First-principles data

Calculations on a (0001) slab of rhombohedral ScInO3 (R-3) (4.8 Å slab) with LDA (remark: doubtful: it includes the strain energy of another functional's geometry) yield a surface energy of 1.43 J/m2.
Calculations on V_W[0] (site 3 of 3) in monoclinic W3MoN4 (Cm) (24 atoms per supercell, pure elements as reference) with GGA-PBE yield a defect formation energy of -2.30 eV.
Calculations on a thin (001)-oriented layer of yttrium antimonide (YSb) (around 9 angstroms thick, outermost yttrium swapped out for scandium) with GGA-PBE yield a mean distance to the nearest neighbour of 2.980 Å, a height between the outermost atoms of 6.249 Å and a distance from a replaced site to the nearest atom of the rest of the film of 2.850 Å.
With r²SCAN, we obtain for Ge_Li[0] in hexagonal Li2SrHfGe2 (P-62m) (36 atoms per supercell, pure elements as reference) (remark: doubtful: it includes the strain energy of another functional's geometry) a defect formation energy of 0.91 eV.
With MACE-MPA-0 (machine-learned potential), we obtain for cubic MgSn3Se4 (Pm-3m) a bulk modulus of 48 GPa.
Calculations on a (110) slab of tetragonal SnSi2 (I4/mmm) (11.8 Å slab) with PW91+SOC yield a calculated band gap of 0.00 eV.
Calculations on a 2D form of orthorhombic SnMgO2 (Aem2) (2-layer) with rev-vdW-DF2 yield a cleavage energy of 0.42 J/m2.
With HSE06@PBE, we obtain for gamma-germanium(IV) nitride (Fd-3m) a calculated band gap of 3.33 eV.